| Crystal | Space group | Functional | Elastic-constant Debye temperature TD [K] |
|---|---|---|---|
| K2Li2ZrSe4 | C2/m | PBEsol | 265.1 |
| Ru4Al3Si | Pmmm | PBEsol | 545.9 |
| Sn2Ge3C5Si2 | P1 | SevenNet-0 (machine-learned potential) | 385.8 |
| AgAlTe2 | P-4m2 | r2SCAN | 191.2 |